Simulation summary

According to LDA, a sheet of MoSTe in P6₃mc (1-layer-thick film) (remark: doubtful) has an IP of 4.66 eV. At the r²SCAN level, the (110) surface of Ba2CaMoO6 in Fm-3m (9.0 Å film) shows a theoretical lowest direct bandgap of 2.209 eV. At the PBE+D3(BJ) level, AlB₃N₂P₂ in Cm shows a cell parameter a of 12.43 angstrom, a b of 3.049 angstrom, a c-axis lattice parameter of 5.231 angstrom, a mass per unit volume of 2.569 g/cm³, an average nearest-neighbor distance of 1.613 angstrom and a cell angle beta (conventional cell) of 103.0 °. At the GGA-PBEsol level, Ti₂CaBaO₆ in P4mm shows a cell parameter a of 3.903 angstrom, a c-axis lattice parameter of 7.917 angstrom, a mass per unit volume of 5.083 g/cm³, an average nearest-neighbor distance of 2.054 angstrom and an average bond length from Ca to its 12 closest atoms of 2.726 angstrom. According to HSE06@PBE, a sheet of GaInSe₂ in Cm (1-layer-thick film) has a theoretical energy band gap of 2.36 eV. According to LDA, a sheet of PdTa₂S₆ in C2/m (1-layer-thick film) (remark: doubtful: it includes the strain energy of another functional's geometry) has a formation energy of -1.02 eV per atom. According to PBE+D4, a neutral vacancy on the O sublattice (6-fold site) in NaRbH₂O₂ in Pm (pure-element reservoirs, 36-atom supercell) (remark: doubtful: it includes the strain energy of another functional's geometry) has a formation enthalpy of 3.65 eV. According to LDA, a neutral Nb-on-Li antisite in NbTaLi₂O₆ in Amm2 (pure-element reservoirs, 30-atom supercell) (remark: doubtful: it includes the strain energy of another functional's geometry) has a formation enthalpy of 3.00 eV. At the r2SCAN+D3(BJ) level, Al substituting for Zn in MgZnO2 in P-4m2 (1 in 8) shows a theoretical largest Eg near the Fermi energy of 2.539 eV and a theoretical occupied-unoccupied gap of 0.000 eV. In the lab, Mg0.5Zn0.5O (alloy) shows a band gap of 4.5 eV (film, metastable solid solution). At the PET-OMAD-S (machine-learned potential) level, Ta₂O₅(010) surface in Pmmn (13.1 Å thick film) (remark: doubtful) shows a surface energy of 0.76 J m-2. According to GGA-PBEsol, NbC(10-10) surface in P6₃/mmc (8.0 Å thick film) has an electron work function of 3.58 eV. In experiments on NbC (Fm-3m), the work function is 3.8 eV. According to WC, Mo₂Ta(001) surface in Cmcm (4.5 Å thick film) has a theoretical energy band gap of 0.00 eV. At the PW91 level, HgPdCs₂I₅Cl in Fmm2 (remark: doubtful) shows a harmonic mean of the directional hole effective masses of 1.110 m0. According to PBE+D3(BJ), a sheet of BiSbTe₃ in P2/m (1-layer-thick film) has a formation energy of -0.09 eV per atom. At the rSCAN level, MnTiSr₂O₆ in P4/mmm (remark: doubtful: it includes the strain energy of another functional's geometry) shows a formation energy of -3.06 eV per atom. According to PBEsol+D3(BJ), Al₅Cu₄Ag(010) surface in Cm (6.1 Å thick film) has an electron work function of 4.66 eV. According to GGA-PBEsol, NiFe₂C in Cc has a mass per unit volume of 7.948 g/cm³, an average nearest-neighbor distance of 1.868 angstrom, a cell parameter a of 7.861 angstrom, a b of 4.512 angstrom, a c-axis lattice parameter of 5.087 angstrom and a cell angle beta (conventional cell) of 122.3 °. At the LDA level, WRuNb₂O₈ in P-1 shows a density of states N(E) averaged over approximately EF ± 0.4 eV of 0.725 states/eV per atom. At the r²SCAN level, the (110) surface of CdO in Fm-3m (8.3 Å film) shows a density of states N(E) averaged over approximately EF ± 0.2 eV of 0.144 states/eV per atom. According to GGA-PBEsol, Sc replacing Y in C14 Os₂Y (Sc doping level: 25%) has a density of states N(E) averaged over approximately EF ± 0.4 eV of 0.919 states/eV per atom. According to GGA-PBE, InSc₂N₃ in P-3m1 has a cell parameter a of 3.245 angstrom and a c-axis lattice parameter of 15.82 angstrom. According to r²SCAN, Sn replacing Si in MnP-type PtSi (1 out of 16) has a density of states N(E) averaged over approximately EF ± 0.4 eV of 0.231 states/eV per atom. According to GGA-PBE, In₂Sc₂YN₅ in I4mm has a theoretical energy band gap of 0.67 eV. At the GGA-PBEsol level, Mo₂W(100) surface in Fmmm (7.8 Å thick film) shows an electron work function of 4.19 eV.